DFT results

HSE06+D3(BJ) run on trigonal Rh₃P₃I₅F in P31m finished: conduction-band effective mass = 0.42 m₀